DFT results

Crystal	Symmetry	Method	E<sub>surf</sub> [J/m2]
Ge<sub>8</sub>Si<sub>15</sub>CS<sub>48</sub> (1 1 2)	P1, triclinic	r2SCAN	0.42